When the aqueous cleavage of the Si-H bond of Si(OSiH3)3-H (a cluster model of silicon's native oxide) by OH⁻ with N(CH3)4⁺ (3 extra explicit H2O, [preassociated etchant] = 1 M, associative mechanism) is calculated with ωB97M-V/SMD//B3LYP-D4 (remark: this method missed its lab check), the Gibbs energy of the product complex relative to the separated reactants (25 °C) is -102.2 kJ/mol.
We ran r²SCAN with half a core hole on an O atom (of a hydroxyl; neighbours Ga at 1.87 Å (which has 4 O), Zn at 2.09 Å (4 O), Zn at 2.09 Å (4 O); H at 1.000 Å; 1.0 Å from the defect) at interstitial H (charge +1; as a hydroxyl; nearest metals Ga at 2.5 Å, Zn at 2.5 Å, Zn at 2.5 Å, Zn at 2.6 Å and Ga at 3.0 Å) in InGaZnO₄ (amorphous) (remark: such values missed their lab check; a learned potential made the glass) and found that its shift of the onset of the O K-edge absorption (relative to the same atom without the defect) is 2.49 eV and its shift of the centroid of the O K-edge absorption (relative to the same atom without the defect) is 1.49 eV.
When the surface reaction Al(CH₃)₃* + RuCl₄* ⟶ Al(CH₃)₃Cl* + RuCl₃* on the Al-terminated RuAl(100) slab is calculated with harmonic transition-state theory on r²SCAN+rVV10//rev-vdW-DF2 (remark: the same calculation in rev-vdW-DF2 missed its lab check on barriers; close to its periodic image, so may depend on the cell's size; further bonds break past the saddle), the log10 of the forward rate constant in s⁻¹ (200 °C, per site at unit coverages) is 6.4, the log10 of the forward rate constant in s⁻¹ (300 °C, per site at unit coverages) is 7.3 and the log10 of the forward rate constant in s⁻¹ (400 °C, per site at unit coverages) is 8.0.
When an O atom (bonded to 4 In; to 3 In without the defect; 3.41 Å from the defect) at an O vacancy holding two H (charge +2; as one H on metal and a hydroxyl; the missing O was bonded to 3 In; nearest metals In at 2.1 Å, In at 2.1 Å, In at 2.3 Å, In at 3.4 Å and In at 3.6 Å) in In-Zn-O in the amorphous phase (In:Zn at. ratio 5:1) is calculated with HSE06 on r²SCAN geometries (remark: such values missed their lab check; a learned potential made the glass; includes a lasting rearrangement of the glass), the quadrupole coupling C_Q of ¹⁷O is 4.74 MHz.